Calculated properties

HSE06 hybrid DFT gives Rb2SnF2Cl4 (space group C2/m) a formation energy from the elements of -2.00 eV/atom. r2SCAN meta-GGA predicts that LiHg2TlSe2S2 (space group C2) has a formation energy from the elements of -0.50 eV/atom. optB88-vdW gives HfAlSe (space group P4/nmm) a formation energy from the elements of -0.81 eV/atom. SevenNet-l3i5 (machine-learned potential) predicts that Ni2SnIn (space group P4/mmm) has a formation energy from the elements of -0.06 eV/atom. r²SCAN+rVV10 predicts that Ba2PbSrO4 (space group P4/mmm) has a formation energy from the elements of -2.49 eV/atom. vdW-DF-C09 gives Rb2MgCdF6 (space group Fm-3m) a formation energy from the elements of -3.12 eV/atom. DFT (PBEsol) predicts that TiW3N4 (space group P-6m2) has a formation energy from the elements of -0.75 eV/atom. OFR2 gives Ti2W2N3 (space group I4/mmm) a formation energy from the elements of -1.15 eV/atom. PET-OMat-S (machine-learned potential) gives Ti2PtNiAl2 (space group P-6m2) a formation energy from the elements of -0.71 eV/atom. RPA@r²SCAN gives CaOF (space group C2/m) a formation energy from the elements of -3.19 eV/atom. DFT (PBEsol) gives WNbCSi (space group Pmm2) a formation energy from the elements of -0.11 eV/atom. HSE06 hybrid DFT gives AcLu3O6 (space group Cm) a formation energy from the elements of -3.51 eV/atom. PET-OMat-S (machine-learned potential) predicts that Co2ZrGe2 (space group I4/mmm) has a formation energy from the elements of -0.48 eV/atom. r²SCAN+D3(BJ)-ATM predicts that Rb3Ag2I5 (space group Immm) has a formation energy from the elements of -1.32 eV/atom. rVV10 gives Sr2ZnI6 (space group C2/m) a formation energy from the elements of -1.64 eV/atom. DFT (PBEsol) gives TaIrNi (space group P63/mmc) a formation energy from the elements of -0.49 eV/atom. DFT-LDA gives W2Ti3C5 (space group P-6m2) a formation energy from the elements of -0.21 eV/atom. PET-OMat-S (machine-learned potential) predicts that AlYPd2 (space group P4/mmm) has a formation energy from the elements of -0.81 eV/atom. DFT (PBEsol) gives BeCd3Te4 (space group Pmm2) a formation energy from the elements of -0.34 eV/atom. r²SCAN+SOC predicts that CaHfSb (space group P4/nmm) has a formation energy from the elements of -0.79 eV/atom. HSE06 hybrid DFT predicts that In7P6Sb (space group R3m) has a formation energy from the elements of -0.29 eV/atom. DFT-LDA predicts that V10InGa (space group C2/m) (remark: doubtful: it includes the strain energy of another functional's geometry) has a formation energy from the elements of -0.02 eV/atom. DFT (PBEsol) gives CsIF2 (space group P63/mmc) a formation energy from the elements of -1.97 eV/atom. r2SCAN meta-GGA gives LiCaP (space group P4/nmm) a formation energy from the elements of -1.19 eV/atom. r2SCAN meta-GGA gives SrAgGaN (space group P4/nmm) a formation energy from the elements of -0.51 eV/atom. r2SCAN meta-GGA gives CaPtSi3 (space group I4mm) a formation energy from the elements of -0.68 eV/atom. DFT (PBEsol) predicts that Ba2ZrTaO6 (space group P4/mmm) has a formation energy from the elements of -3.18 eV/atom. DFT-LDA predicts that V2Ni4Al3Ga3 (space group I4/mmm) (remark: doubtful: it includes the strain energy of another functional's geometry) has a formation energy from the elements of -0.46 eV/atom. r2SCAN meta-GGA predicts that Mn5Co (space group P-62m) (remark: doubtful: a missing or small moment may come from starting with too little spin, or none) has a formation energy from the elements of 0.44 eV/atom. SevenNet-l3i5 (machine-learned potential) gives Zr4CuPd3Al4 (space group P2/m) a formation energy from the elements of -0.67 eV/atom. r2SCAN meta-GGA predicts that Au2SnSb (space group R-3m) has a formation energy from the elements of -0.06 eV/atom. optB86b-vdW predicts that Au4SnSiS6 (space group Cm) (remark: doubtful: it relaxed to a cell whose proportions differ from the given one's by over 8%) has a formation energy from the elements of -0.29 eV/atom.